{"compound": "sinoite (Si2N2O)", "system": "C_N-C_N pair, ground-state configuration in each charge state", "method": "DD-r²SCAN", "remark": "not checked against measurements", "transition level above valence band (0/-1) [eV]": 3.52, "pressure coefficient of the transition level's height above the valence band (0/-1) [meV/GPa]": 15, "pressure coefficient of the transition level's depth below the conduction band (0/-1) [meV/GPa]": 48}
{"compound": "Al7 B1 N8", "space_group": "Cm, monoclinic", "system": "Ce_Al, alloy with ordered site occupancy, 4b crystallographic site with 4 adjacent nitrogen atoms, 1.90 Å away on average", "method": "G0W0@r²SCAN + r²SCAN relaxation energies", "remark": "less sure for a partly filled d or f shell; the host's gap may be too narrow; not converged with the cell's size; not checked against measurements", "transition level above valence band (+2/+1) [eV]": 0.67}
{"compound": "Ga1 P1", "system": "Cr_Ga, ground-state configuration in each charge state", "method": "DFT (r2SCAN)", "remark": "not checked against measurements", "transition level above valence band (+1/0) [eV]": 0.35, "pressure coefficient of the transition level's height above the valence band (+1/0) [meV/GPa]": 2, "pressure coefficient of the transition level's depth below the conduction band (+1/0) [meV/GPa]": -21, "expt.": "Ga1 P1 (F-43m): defect level above the valence band 0.5 eV (for Cr, donor (0/+), substitutional on cation site)"}
{"compound": "beta-Si3N4", "system": "Va_N-P_Si pair, 3-coordinate N site, mean N–Si bond length 1.74 Å, spin-only moments 0 μB (charge +2) and 1 μB (charge +1)", "method": "DFT (r2SCAN)", "remark": "one charge is never the lowest (negative U); this method missed its lab check", "transition level above valence band (+2/+1) [eV]": 1.25, "transition level below conduction band (+2/+1) [eV]": 3.73}